DFT results

With TASK on r²SCAN geometries, we obtain for diamond-cubic Si (Fd-3m) with 3.12% of its atoms replaced by As (1.5×10²¹ cm⁻³) (periodically doped with neutral impurities, r2SCAN cell parameters from before doping, excluding SOC) (remark: not checked against measurements) an electron Fermi energy (EF − Ec) with the donors replaced by host atoms and their electrons compensated by jellium of 0.366 eV.

With r2SCAN, we obtain for an O atom (bonded to 2 Ga and 2 Zn; 3.04 Å from the defect) at interstitial H (charge +1; as a hydroxyl; nearest metals Zn at 2.5 Å, Zn at 2.6 Å, In at 2.7 Å, Zn at 2.9 Å and Zn at 3.0 Å) in non-crystalline InGaZnO₄ formed by cooling at 3 kelvin per picosecond (remark: such values missed their lab check; a learned potential made the glass) a ¹⁷O quadrupole coupling C_Q (eQV_zz/h) of 3.06 MHz and a quadrupolar asymmetry parameter ηQ of 0.32.

With r²SCAN ΔSCF, we obtain for an O atom (neighbours Ga at 2.01 Å (which has 5 O), In at 2.18 Å (6 O), In at 2.18 Å (5 O), In at 2.19 Å (6 O); 3.07 Å from the defect) at an O vacancy (charge +2; the missing O was bonded to 3 In and 1 Ga; nearest metals Ga at 1.9 Å, In at 2.3 Å, In at 2.5 Å, In at 2.5 Å and In at 3.4 Å) in In-Ga-O in the amorphous phase (In:Ga at. ratio 3:1) (remark: not checked against measurements; a learned potential made the glass; includes a lasting rearrangement of the glass; without the cell's charged background, about 0.2 eV higher per unit of positive charge) a ΔBE(O 1s) relative to the O mean in the defect-free film of 0.15 eV.

With binary-encounter-Bethe (BEB) theory on Hartree-Fock orbitals with an ωB97M-V threshold, we obtain for gaseous FeF(CO)4 (name: tetracarbonylfluoroiron) (remark: not checked against measurements; its ionization threshold is unsure; Hartree-Fock's electronic state may differ from DFT's) a total electron-impact ionization cross section Q_ion(70 eV) of 12.3 Å², a total electron-impact ionization cross section Q_ion(100 eV) of 13.2 Å², a total electron-impact ionization cross section Q_ion(200 eV) of 12.0 Å², a total electron-impact ionization cross section Q_ion(500 eV) of 7.92 Å² and a total electron-impact ionization cross section Q_ion(1000 eV) of 5.04 Å².

With RPBE//rev-vdW-DF2, we obtain for the reaction CH3NH* → CH2NH* + H* on Al/Sc-terminated Al3Sc(111) (remark: not checked against measurements) a ΔE of reaction with adsorbates at infinite separation of 0.12 eV.

Calculations on Mo(C6H6)2 adsorbed on hydroxylated monoclinic ZrO2(-111), with 4.5 bridging OH per nm² (1.33 nm² cell) with HSE06-D3(BJ)//r²SCAN+rVV10 (remark: not checked against measurements; a structure isn't fully relaxed) yield an adsorption energy of the intact molecule, negative when bound of -1.08 eV.

With PBEsol ΔSCF on r²SCAN+rVV10 geometries, we obtain for a C atom (bonded to 3 H and C; one of 2 alike) of intact adsorbed iPrOH on clean (0001) face of Al₂O₃ in the alpha phase (surface coverage 0.73 nm⁻²) (remark: not checked against measurements) a core-level C 1s binding-energy shift (relative to C bonded to 3 H and C in gaseous iPrOH) of -0.36 eV.

Calculations on gaseous MoOBr2 (name: dibromooxomolybdenum) with binary-encounter-Bethe (BEB) theory on Hartree-Fock orbitals with an ωB97M-V threshold (remark: not checked against measurements; Hartree-Fock's electronic state may differ from DFT's) yield a maximum total electron-impact ionization cross section of 12.6 Å² and an electron energy at the ionization cross section maximum of 71 eV.